{"compound": "orthorhombic MoFeIr2", "space_group": "#47", "method": "r2SCAN", "remark": "not the ground state", "cell volume per atom [Å³/atom]": 14.1}
{"compound": "tetragonal CrPt3", "space_group": "#139", "system": "spins 90° spiral", "method": "PBEsol", "average nearest-neighbor distance [angstrom]": 2.717}